A surface Ir atom (bonded to H and 9 Ir; level with the adsorbate-free surface's top heavy atom; one of 4 alike) beside reacted GeH4 (split into GeH (on Ir) and 3 × H (on Ir)) on bare Ir(111) surface (adsorption density 0.98 nm⁻²) was studied in r2SCAN on r2SCAN+rVV10 geometries (remark: other products may be lower), where its ground-state Bader charge of Ir equals -0.03 e and its Q_Bader of Ir (final state, incl. core-hole charge) equals -0.18 e.